First-principles data

formula  symmetry  case  functional  near-Fermi-level density of states (DOS, window half-width ≈ 0.2 eV) [states/eV per atom]
MgHg3RhNi  No. 12  under 12 GPa pressure  DFT (r2SCAN)  0.388